Calculations on the reaction Ga-O + CH3OH → Ga-OCH3 + H-O of one molecule with one Ga-O bond in amorphous phase of InGaZnO4 (attack at Ga 4-fold coordinated by O, leaving O linked to 2 Ga and 1 Zn at 111° and 123° to the reacting bond, one 1.84 Å bond chosen for low product energy) with r2SCAN on r2SCAN+rVV10 geometries (remark: barely checked against measurements; a learned potential made the glass; other bonds change too; probably about 0.2 eV too low, to judge by coupled cluster on molecules; the search is unsure in glasses with a metal) yield a saddle-point energy (isolated molecule + pristine glass taken as zero) of 1.69 eV.

With RPBE//rev-vdW-DF2, we obtain for Al(CH3)3 adsorbed on Al/Sc-terminated Al3Sc(111) precovered with 2.5 (MeCp) per nm² (slab cell with a surface area of 2.03 nm²) (remark: the same calculation in rev-vdW-DF2 missed its lab check on clean surfaces; the surface itself rearranges; may include a further rebuilding of the surface) an adsorption energy (negative values indicate binding) of 0.17 eV.

With r2SCAN on r2SCAN+rVV10 geometries, we obtain for the reaction Ta-O + HBr → Ta-Br + H-O of one molecule with one Ta-O bond in amorphous phase of Ta2O5 (bond selected as typical, Ta–O distance 1.9 Å, first shell of 6 O for the attacked Ta and 3 Ta for the leaving O, Ta–O–Ta angles involving the bond 125°, 140°) (remark: the same calculation in r2SCAN+rVV10 missed its lab check on reaction energies; a learned potential made the glass; other bonds change too; the search is unsure in glasses with a metal; the molecule splits at another bond first; the attacked bond doesn't fully break) an overall reaction energy from the free gas molecule and guest-free glass to the product (negative if downhill) of 2.75 eV.

With HSE06, we obtain for an N atom (bonded to 3 Si at 1.78 to 1.80 Å; 2.8 Å from the defect's centre; 1.0 Å into the 4H-SiC from the interface at the C face (000-1) of 4H-SiC) at interstitial H (charge -1; 0.5 Å into the amorphous SiO2 from the interface at the C face (000-1) of 4H-SiC) in a stack of nitrided SiO2 on the 4H-SiC{0001} faces (remark: one small model of the interface; its carriers may lie in a trap of the stack's own; the H stays a proton, with its electrons on the stack's own atoms) a ground-state IAO charge of N of -1.03 e.

Calculations on the gas-phase formation of Ta(NH2NH)(CH3)3Cl and HCl from Ta(CH3)3Cl2 and N2H4 by protonolysis with ωB97M-V on a saddle from the learned potential OrbMol-v2 (remark: not checked against measurements; DFT didn't confirm this saddle) yield a ΔE_el(separated reactants → TS) for step 1 of 2 on the singlet potential energy surface of -9.8 kJ mol⁻¹.

With ωB97M-V/SMD//B3LYP-D4, we obtain for the first transition state in the aqueous cleavage of the Si-O bond of Si(OSiH3)(OH)2-OSiH3 (a cluster model of SiO2) by F⁻ (6 further explicit waters, etchant at 1 mol/L, associative path; at this point: Si-F forms) a Si(central)–O(leaving) Wiberg index of 0.64, an IAO charge on the central Si atom of 1.89 e, an IAO partial charge of the leaving oxygen atom of -1.03 e and a Si-F WBO (bond being formed) of 0.22.

Calculations on substitutional N on an O site near the amorphous HfO2/amorphous InGa3Zn2O8 interface (2.3 Å into the amorphous InGa3Zn2O8 from interface 1, at a site bonded to 2 Ga + 1 In, Fermi level at the VBM of amorphous InGa3Zn2O8, against N2 molecules and O2 molecules) with r2SCAN (remark: one site in one model; includes a wider rearrangement of the stack; not converged with the cell's size; not checked against measurements) yield a defect formation energy in charge state +3 of 0.51 eV, a defect formation energy in charge state +2 of 1.93 eV, a defect formation energy in charge state +1 of 3.07 eV and a defect formation energy in charge state -1 of 5.85 eV.

With ωB97M-V//ωB97X-D3(BJ), we obtain for the protonolysis reaction Ti(CH3)Cl3 + CH3CH(CH3)OH → Ti(CH3CH(CH3)O)Cl3 + CH4 in the gas phase (remark: this method missed its lab check on transition metals' reaction enthalpies) a heat of reaction ΔH at 298 K of -176.8 kJ mol⁻¹, a molar Gibbs energy change on reaction at 100 °C and a pressure of 1 bar of -164.6 kJ mol⁻¹, a molar Gibbs energy change on reaction at 200 °C and a pressure of 1 bar of -160.0 kJ mol⁻¹, a molar Gibbs energy change on reaction at 300 °C and a pressure of 1 bar of -155.0 kJ mol⁻¹ and a molar Gibbs energy change on reaction at 400 °C and a pressure of 1 bar of -149.8 kJ mol⁻¹.

Calculations on the reaction O-SiH3* + MeNH2 → O-SiH2(NHMe)* + H2 (co-reactant's ligand exchange; following O-H* + SiH3(NiPr2) → O-SiH3* + HNiPr2; the grafted Si is bonded to one O of the surface) on hydroxylated α-cristobalite SiO2(101) (single silanols, 4.9 OH/nm²) (A_cell = 1.63 nm²) with RPBE//r2SCAN+rVV10 (remark: not checked against measurements) yield an E_ads before reaction (negative = bound) of -0.35 eV, an energy of reaction ΔE_r (reactants and products both separated) of -0.55 eV, a ΔE_rxn (separated reactants → separated products, best site found) of -0.57 eV, a ΔE (separated reactants → adsorbed products, before desorption) of -0.56 eV and a ΔE for desorption of the volatile product of 0.01 eV.

Calculations on Co(TMEDA)Cl2* + SiI3* → Co(TMEDA)Cl* + SiClI3* on Si-terminated CoSi2(111) (tmeda: tetramethylethylenediamine) with harmonic transition-state theory on RPBE//rev-vdW-DF2 (remark: close to its periodic image, so may depend on the cell's size; the path may rise further; the barrier may be far too high, as the path may not begin at the reactant's lowest pose; only an estimate, as no saddle converged) yield a log10 of the forward rate coefficient in s⁻¹ per surface site at 200 °C, for unit coverages of the reactants of -10.0, a log10 of the forward rate coefficient in s⁻¹ per surface site at 300 °C, for unit coverages of the reactants of -6.1 and a log10 of the forward rate coefficient in s⁻¹ per surface site at 400 °C, for unit coverages of the reactants of -3.3.

With ωB97M-V/SMD//B3LYP-D4, we obtain for HF-induced splitting of SiF3-NHBH2 (SiBN model cluster) at its Si–N bond under aqueous conditions (3 additional explicit water molecules, 1 M etchant, associative mechanism) (remark: this method missed its lab check) an electronic energy of the product complex relative to the isolated reactants of -98.4 kJ mol⁻¹.

With DD-RSH-CAM, we obtain for Cr in an interstitial position in ordered In0.5Al0.5P (P-4m2) (remark: a lower state may be missing; less sure for a partly filled d or f shell; this method missed its lab check) a (+2/+1) level relative to the valence band maximum of 0.38 eV and a (+2/+1) level's depth below the conduction band minimum of 1.99 eV.